Simulation summary

Co₂HfCSi [Cmcm], neutral C interstitial, 30-atom supercell
functional: DFT (r2SCAN)
largest shift of a host atom: 0.238 Å

Sc₃Pt₂Sn₃ [P31m], neutral Sc on the Sn site, 24-atom supercell
functional: DFT (r2SCAN)
density of states within about 0.4 eV of the Fermi level: 0.465 states/eV per atom

Mo₂Sb₃ [C2/m], substitutional Sn impurity at the Sb site (site 3 of 3), on 1 of 18 sublattice sites
functional: DFT (r2SCAN)
remark: doubtful: the average over energy may be far from the value at the Fermi level itself, and can even change the other way
density of states within about 0.4 eV of the Fermi level: 0.447 states/eV per atom

AuCuNi₃Sn₂ [P1]
functional: optB88-vdW
density of states within about 0.4 eV of the Fermi level: 0.665 states/eV per atom

NiAuSnSb, film with its surfaces parallel to the (112̄0) planes, thickness ≈ 10 Å, indices referred to the ordered cell
functional: SG4
calculated band gap: 0.00 eV

SrMg₂CrN₄ [Pmn2₁]
functional: DFT (PBEsol)
calculated widest gap near the Fermi level: 1.593 eV
calculated gap between filled and empty levels: 1.593 eV

stannite copper cadmium germanium selenide, substitutional Ru impurity at the Ge site, on 1 of 4 sublattice sites
functional: DFT (PBEsol)
remark: doubtful
net spin moment of the cell: 0.210 μB
largest spin moment on one atom: 0.073 μB

MgAl₄O₇ [C2/c], neutral Al interstitial, 48-atom supercell
functional: DFT (r2SCAN)
net spin moment of the cell: 1 μB
largest spin moment on one atom: 0.091 μB

Fe₂Ni (001) surface [Cmcm], 3.4 Å thick film
functional: DFT (PBEsol)
mean distance to the nearest neighbour: 2.357 Å
distance between the film's outermost nuclei: 1.770 Å
shortest distance between two atoms: 2.337 Å

SnSi₂Ge₃ [Pm], substitutional Ga impurity at the Si site (site 4 of 4), dopant: Ga, 25%
functional: DFT (r2SCAN)
calculated gap between filled and empty levels: 0.000 eV

Hf₂Zr₂VN₅ (110) surface [C2/m], 11.9 Å thick film
functional: DFT (PBEsol)
density of states within about 0.2 eV of the Fermi level: 0.415 states/eV per atom
spin polarisation near the Fermi level: -0.56 %
largest spin moment on one atom: 0.411 μB

Rb₂MgCl₂I₂ [I4/mmm]
functional: DFT (PBEsol)
lowest optical phonon at the zone centre (negative if imaginary): 37.47 cm⁻¹